First-principles data

## Mg3MoO6 (R3), (11-20) surface, ending in 2 O over O, from the bulk band edges
DFT-r2SCAN results
electron affinity: 4.75 eV

## Bi2Te0.333Se2.667 (R-3m, No. 166), random alloy
r2SCAN+rVV10 results
mixing enthalpy ΔH_mix: 6.8 meV/atom
Ω (regular solution model): 0.114 eV per shared site
density ρ: 7.49 g/cm3
relative excess volume V^E/V_Vegard: 0.2 %

## β-Ga2O3 (C2/m, No. 12), In–S defect pair (In_Ga–S_O)
DFT-HSE06 results
μ_spin(q = +2): 0 μB
μ_spin(q = 0): 0 μB

## monoclinic MgZn7O8(021) surface (Cm, No. 8), MgZn3O4 termination above Zn4O4, from the bulk band edges
DFT-r2SCAN results
ionization potential: 5.87 eV